First-principles data

## ZrO₂(-111) (monoclinic, hydroxylated, bridging OH at 4.5 nm⁻²), surface Zr atom (bonded to 6 O, and to Br of the adsorbate; 1.5 Å below the adsorbate-free surface's top heavy atom; one of 2 alike) beside the adsorbed product of the step O-H* + ZrBr4 → O-ZrBr3* + HBr, adsorbed at a surface density of 0.75 × 10¹⁴ per cm²
r2SCAN ΔSCF on r2SCAN+rVV10 geometries results
remark: its lab check passed, but had no case like this; its calibration, in a metal, may not carry over; the product may have lower forms; less sure for a transition metal in a compound
EB(Zr 3d5/2) (adsorbate-free surface E_vac = 0, calibrated to one experimental line): 185.92 eV